First-principles data

formula	space group	system	theory	remark	result
reaction Ru(EtCp)(dmpd)* → Ru(dmpd)* + (EtCp)* on Ru(0001) precovered with 5.0 O per nm²	-	1.59 nm² cell, dmpd: 2,4-dimethylpentadienyl	r2SCAN+rVV10//rev-vdW-DF2	the same calculation in rev-vdW-DF2 missed its lab check on clean surfaces' barriers; the saddle is mainly another motion than the bond's breaking	activation energy (E_a) relative to the adsorbed reactant state 1.89 eV; saddle-point energy with respect to the gaseous reactant 0.00 eV
wurtzite AlN	P6₃mc, hexagonal	C-for-Al substitution, charge -2, spin 1/2, about Cs symmetry, nucleus: Al with 4 N at 1.86 to 1.90 Å, 2.95 Å from the atom with the most spin, mean of 2 alike	HSE06	this charge is never the stable one	aluminum-27 nuclear quadrupole coupling eQV_zz/h -2.25 MHz; η 0.53; local spin population from Voronoi analysis 0.011 electrons; s-orbital spin population in the atom's PAW sphere 0.002 electrons; integrated p spin density inside the atomic PAW sphere 0.004 electrons; d-orbital spin population in the atom's PAW sphere 0.002 electrons
a bilayer of α-In2Se3 (fourfold side down) sliding from AbBcA BcCaB to AbBcA CaAbC stacking	-	sites lettered from the bottom, anions in capitals	optB86b-vdW	not checked against measurements; rough, as the gap is nearly or fully closed; a layer's own planes slip at some shifts, so it may keep its form only by symmetry; sensitive to the choice of valence shells	interlayer binding energy (in AbBcA BcCaB stacking) 20.33 meV/Å²; peak interlayer shear stress (out of AbBcA BcCaB stacking) 425 MPa
Cl on O's site in amorphous In-Ga-Zn oxide (In:Ga:Zn = 3:2:1)	-	mean over sites	r2SCAN	a learned potential made the glass; not checked against measurements; some of its traps are shallow in r2SCAN, and may ionise in a larger cell	(1+/1−) level's depth below the conduction band minimum -1.09 eV
amorphous ternary oxide containing indium and gallium in a mole ratio of 1 to 1	-	In atom (bonded to 6 O at 2.08 to 2.35 Å), pristine, quenched model 4	r2SCAN	such values missed their lab check, which had only other elements; a learned potential made the glass; the sign means little, as η is near 1	¹¹⁵In quadrupole coupling C_Q (eQV_zz/h) -162 MHz; quadrupole asymmetry parameter η 0.96
bare Cu(111) surface	-	reaction Hf(MeCp)2Me(OMe) → Hf(MeCp)2(OMe)* + Me* (Hf(MeCp)2Me(OMe) = methoxo(methyl)bis(methylcyclopentadienyl)hafnium) at a full inhibitor layer of acetic acid (bound by AcOH → C2H3O2* + ½ H2; 6.7 per nm²), in-plane cell area 1.48 nm²	rev-vdW-DF2//r2SCAN+rVV10	not checked against measurements; a higher saddle may lie on the way; a lower path may exist; an unconfirmed saddle; its electronic state is in doubt; the inhibitors move aside, over an unknown barrier	saddle-point energy relative to the isolated reactants 2.37 eV; E_TS − E_IS, with the adsorbed state as initial state (IS) 2.89 eV; shift of the transition-state energy by the inhibitor, inhibited less uninhibited surface, each at its best site 2.66 eV
missing O atom with N added, near the boundary of amorphous HfO₂ on amorphous InGaZn₄O₇	-	6.7 Å into the a-InGaZn₄O₇ from interface 1	HSE06	one site in one model	spin-only total magnetic moment of the supercell, charge state 0 1 μ_B; nearest-neighbour distance of the N atom (N–Ga), q = 0 1.9 Å; net atomic charge on the N atom from IAO population analysis, charge state 0 -0.84 e; max. Hirshfeld spin per atom (N, q = 0) 0.74 μ_B
Si₂N₂O	Cmc2₁, orthorhombic	O-on-N antisite defect, charge -2, spin 1/2, about C1 symmetry, nucleus: Si with 1 O at 1.71 Å and 2 N at 1.78 to 1.82 Å, 2.58 Å from the atom with the most spin	PBEsol on HSE06 geometries	this charge is never the stable one; the isotropic part lacks core polarization	isotropic HFCC of ²⁹Si 58.0 MHz; ²⁹Si anisotropic hyperfine parameter b (with A∥ = a + 2b) -15.4 MHz
a free-standing (101) film of 4 cation layers cut from polar orthorhombic (Pca21) HfO2	-	polar axis c, with 1 × (F⁻ added on the positive face and O replaced by F on the negative face) per 36 Å² cell	r2SCAN+rVV10	not checked against measurements	surface excess stress parallel to the cell edge of length 5.01 Å (positive values indicate tension) -0.79 N/m; surface stress ⊥ 5.01 Å cell edge (+ tensile, − compressive) 2.93 N/m; unsigned shear surface stress along the cell's 5.01 Å side 0.11 N/m
TiCl₃ adspecies on the Al termination of Al₃Ti(110)	-	-	RPBE//rev-vdW-DF2	the same calculation in rev-vdW-DF2 missed its lab check	chemisorption or physisorption energy (negative if bound) -1.54 eV; formation energy E_f with respect to solid titanium and gaseous HCl and H₂ -4.37 eV
(Al, Cl) co-doped anatase TiO₂ (1 Al_Ti + 1 Cl_O in 16 f.u.)	-	most stable of the configurations tested, unstressed, P1 space group, axes in the ideal anatase setting with a ≤ b	PBEsol	not checked against measurements; includes local shifts around the defects	mean polar displacement Δ_Ti along a 0.028 Å; site-averaged Ti polar displacement δ_b 0.007 Å; average Ti polar off-centering along c 0.023 Å
wurtzite Al₀.₇₅Sc₀.₂₅N co-doped with Zn (8.33% of cation sites) and Hf (8.33% of cation sites)	-	zero pressure, one Al₂₈Sc₁₂Hf₄Zn₄N₄₈ SQS	r2SCAN	the same calculation in r2SCAN+rVV10 missed its lab check	k_t² 19.0 %
InF₃(011̄2) surface	-	reaction In(HCOO)3* → In vacancy + In(HCOO)3(g) at a top In atom (originally bonded to 6 F), 1.17 nm² slab cell	rev-vdW-DF2//r2SCAN+rVV10	not checked against measurements; a state may be metastable	etch product desorption energy 3.58 eV
O adatom defect in free-standing monolayer WSi₂N₄	-	-	HSE06	an unsure charge correction; such values missed their lab check	(1−/2−) level relative to the valence band maximum 1.59 eV; (1−/2−) level's depth below the conduction band minimum 1.05 eV; charge-state transition energy E(-1/-2) on the absolute vacuum scale -3.89 eV
InGaZnO₄ in the amorphous state	-	Zn atom (bonded to 3 O; to 4 O without the defect; 1.96 Å from the defect) at an O vacancy (charge 0; the missing O was bonded to 2 In, 1 Ga and 1 Zn; nearest metals In at 1.9 Å, Zn at 2.0 Å, Ga at 2.0 Å, In at 2.1 Å and Zn at 3.3 Å)	HSE06 on r2SCAN geometries	such values missed their lab check; a learned potential made the glass	⁶⁷Zn C_Q 29.6 MHz
the gas-phase oxidative addition Co(CO)3 + HCl → CoHCl(CO)3	-	-	ωB97M-V//ωB97X-D3(BJ)	this method missed its lab check on transition metals' reaction enthalpies; the path may end in a higher isomer of the product	molar reaction enthalpy Δ_rH at T = 298 K -70.7 kJ mol⁻¹; ΔG_rxn (100 °C, 1 bar) -22.3 kJ mol⁻¹; ΔG_rxn (200 °C, 1 bar) -8.9 kJ mol⁻¹; ΔG_rxn (300 °C, 1 bar) 4.5 kJ mol⁻¹; ΔG_rxn (400 °C, 1 bar) 17.8 kJ mol⁻¹